DFT results

LDA on r2SCAN+rVV10 geometries gives an orthorhombic (Pca2_1) Hf$_{0.5}$Zr$_{0.5}$O$_{2}$(001) ferroelectric capacitor with W(110) electrodes at zero bias (N = 8 cation planes, ordered alloy, bcc W electrodes strained to the film, abrupt, single domain, P zero in cubic fluorite, top interface with a complete Ta outermost cation layer and 1/2 added O per outermost cation, P pointing toward the bottom interface) (remark: not checked against measurements) a shift of the top interface's electron barrier from the stoichiometric interface's of 0.47 eV. RPBE on r2SCAN+rVV10 geometries gives a shorted capacitor of polar (Pca21) Hf0.5Zr0.5O2 (001) between O-ended RuO2(100) electrodes (8 cation planes thick, ordered alloy, rutile RuO2 strained to fit the film, abrupt single-domain model, polarization counted from cubic fluorite, with 1/2 O removed and 1/2 F added for each outermost cation at its top interface, polarized toward the top interface) (remark: not checked against measurements; an electrode reconstructed; sensitive to spin in the reference capacitor; the reference film became distorted at an interface) a shift of the top interface's electron barrier from the stoichiometric interface's of 0.07 eV. PBEsol on r2SCAN+rVV10 geometries gives an orthorhombic (Pca2_1) ZrO$_{2}$(001) ferroelectric capacitor with W(110) electrodes at zero bias (8 cation planes thick, bcc W strained to fit the film, abrupt single-domain model, polarization counted from cubic fluorite, with 1/2 O removed for each outermost cation at its top interface, polarized away from the top interface) (remark: not checked against measurements) a shift of the top interface's electron barrier from the stoichiometric interface's of -0.18 eV. PBEsol on r2SCAN+rVV10 geometries predicts that the short-circuited TiN(111)/Pca2_1-Hf$_{0.5}$Zr$_{0.5}$O$_{2}$(001)/TiN(111) heterostructure with each electrode terminated by its N plane (8 cation planes thick, ordered alloy, rock-salt TiN strained to the film, abrupt single-domain model, polarization relative to cubic fluorite, 1/2 O removed per outermost cation at the top interface, polarized away from the top interface) (remark: not checked against measurements; an electrode reconstructed in the reference capacitor) has a shift of the top interface's electron barrier from the stoichiometric interface's of -0.25 eV.